{"compound": "H interstitial near the amorphous HfO2/amorphous In2O3 interface", "system": "amorphous In2O3 layer, 0.6 Å away from interface 1, bonded to 1 oxygen when the charge is +1, and to 2 hafnium and 1 indium when it is -1", "method": "TASK", "remark": "one site in one model; shallow levels aren't counted; its depth differs with its charge", "charge state stable throughout the band gap of amorphous In2O3 [e]": 1}